* intermetallic TaW$_{5}$Mo$_{4}$ (P4/mmm, No. 123), (001) biaxial strain, ε = +1.5%: r2SCAN E(ε) − E(0) 11.19 meV per atom, mean biaxial stress (tension positive) 7.641 GPa
* ZrV3Co4Ge4 (Pm): HSE06 DOS within ~0.4 eV of E$_{F}$ 0.367 states/eV per atom
* C3H9ClSi (P21/m): r2SCAN (remark: doubtful) reciprocal of the direction-averaged inverse hole effective mass 2.118 m_e
* lithium cobalt tin sulfide Li$_{4}$CoSn$_{2}$S$_{7}$ (C2, No. 5): MACE-MPA-0 (machine-learned potential) (remark: without LO-TO splitting) maximum zone-center phonon frequency (no LO-TO splitting) 390 cm⁻¹
* intermetallic Fe$_{2}$Al$_{3}$Ga (C2, No. 5), using the Ru$_{2}$Al$_{3}$Ga cell parameters: PBEsol VRH shear modulus G 67.95 GPa, modulus of elasticity (Hill average) 168.6 GPa, Poisson's ratio (Hill) 0.241, aggregate compressional wave velocity V$_{P}$ 6.149 km/s, isotropic aggregate V$_{S}$ 3.592 km/s, Debye temperature derived from elastic moduli 494.6 K
* UAsTe (P4/nmm), +1.5% biaxial strain in the (001) plane: PBEsol DOS within ~0.2 eV of E$_{F}$ 2.729 states/eV per atom, DOS spin polarization near E$_{F}$ 87.67 %, maximum site-projected spin moment 1.986 μB, E(ε) − E(0) 4.379 meV per atom, mean biaxial stress (tension positive) 1.638 GPa [observed: unstrained UAsTe (I4/mmm): ordered moment = 1.29 μB (for U, neutron diffraction)]
* WSn3Se8 (P3m1): r2SCAN+rVV10 atomic volume 25.1 Å3/atom
* intermetallic Ni$_{3}$Au$_{2}$Zn$_{3}$ (P$\bar{4}$m2, No. 115), under uniaxial strain of +1.5% in the [001] direction: CHGNet 0.3.0 (machine-learned potential) E(ε) − E(0) 0.427 meV per atom, uniaxial stress (+ tensile, − compressive) 0.676 GPa
* Ta3Co4Cu (Pmmm): PBEsol+DMFT maximum PM-phase persistent d-shell moment 0.489 μB, largest instantaneous d-shell magnetic moment 1.507 μB, quasiparticle mass enhancement 1.380
* Fe$_{6}$NO (R$\bar{3}$, No. 148): PBEsol+SOC magnetic moment per atom 1.45 μ_B/atom
* Y$_{6}$Ir$_{3}$CoNi$_{2}$Zn$_{3}$ (Imm2, No. 44): PBEsol atomic volume 18.6 Å3/atom
* ZrCrSi$_{4}$C$_{6}$ (Pmm2, No. 25): r2SCAN+SOC magnetic moment per atom 0.16 μ_B/atom
* Mg$_{2}$AgGaTe$_{3}$Se (Cc, No. 9): PET-OMat-S (machine-learned potential) VRH shear modulus G 14.26 GPa, modulus of elasticity (Hill average) 38.05 GPa, highest Γ-point phonon frequency of the simulation cell 267.4 cm⁻¹, energy measured from that of the Cm ordering with an unlike-pair fraction of 67% 15.17 meV per atom, Poisson's ratio (Hill) 0.334, aggregate compressional wave velocity V$_{P}$ 3.547 km/s
* intermetallic TiPd$_{2}$In (P4/mmm, No. 123): v2-sregTM DOS within ~0.2 eV of E$_{F}$ 0.594 states/eV per atom, average Fermi velocity 3.439 10⁵ m/s
* CuIn$_{2}$AsSe$_{2}$ (I$\bar{4}$m2, No. 119): r2SCAN-L enthalpy of formation -0.45 eV per atom
* intermetallic Co$_{6}$NiTa$_{2}$Ti$_{2}$ (P3m1, No. 156): LDA calculated band gap 0.00 eV